{"formula": "ScTiPt2", "sg": "P4/mmm", "xc": "r²SCAN", "enthalpy of formation [eV per atom]": -1.06}